With r²SCAN, we obtain for a (110) slab of Mn<sub>2</sub>Pd<sub>3</sub> (Cmmm) a work function Φ of 4.36 eV.
With r²SCAN, we obtain for the (211) surface of MgCu2-type SrAl2 (Fd-3m) a work function Φ of 3.26 eV.
Calculations on a (021) slab of Sr<sub>2</sub>NiRh<sub>2</sub> (Cmce) with GGA-PBEsol yield a work function Φ of 2.25 eV.
Calculations on a (10-11) slab of Mn<sub>4</sub>Co<sub>3</sub> (R-3) with r²SCAN yield a work function Φ of 4.00 eV.
With r²SCAN+rVV10, we obtain for a (10-10) slab of BiInO<sub>2</sub> (P6<sub>3</sub>/mmc) a work function Φ of 3.86 eV.
Calculations on a (110) slab of dihafnium nitride (Hf<sub>2</sub>N) (P4<sub>2</sub>/mnm) with r²SCAN yield a work function Φ of 3.57 eV.
With r²SCAN, we obtain for a (20-3) slab of Zr<sub>4</sub>Zn<sub>2</sub>O (C2/m) a work function Φ of 3.60 eV.
Measurements on TaB (Cmcm) find a work function of 2.9 eV. Calculations on a (010) slab of tantalum monoboride (TaB) (Cmcm) (another cut) with GGA-PBEsol yield a work function Φ of 4.31 eV.
Calculations on the (001) surface of ZrGe2 (Cmcm) with r²SCAN yield a work function Φ of 4.25 eV.
With r²SCAN, we obtain for the (110) surface of FeSb2 (Pnnm) a work function Φ of 4.60 eV.
Calculations on the (11-22) surface of Hf5Ge3 (P63/mcm) with r²SCAN yield a work function Φ of 3.84 eV.
With r²SCAN, we obtain for the (011) surface of Ti3SbN (Imma) a work function Φ of 4.19 eV.
With r²SCAN, we obtain for a (111) slab of Sc<sub>4</sub>NiAu<sub>3</sub> (P4/mmm) (no spin) a work function Φ of 3.44 eV.
With r²SCAN, we obtain for the (11-22) surface of Zr5ZnPb3 (P63/mcm) a work function Φ of 3.86 eV.
Calculations on a (210) slab of ZrTaN (P4/nmm) with r²SCAN yield a work function Φ of 3.37 eV.
Calculations on a (111) slab of Ta<sub>5</sub>Mn<sub>4</sub>Ru (P4/mmm) (no spin) with r²SCAN yield a work function Φ of 4.50 eV.